DFT results

rhombohedral cesium germanium trichloride (#160) by PBE0 → ΔH_f -1.4 eV atom⁻¹
Ba-Sn compound BaSn₅ (#191) by vdW-DF2 → ΔH_f -0.2 eV atom⁻¹